- TlFeSbCl6 (P-1): r2SCAN+rVV10 ΔHf -1.13 eV/atom
- Li2HfS3 (C2/m): DFT-PBE volume per atom 17.9 Å³/atom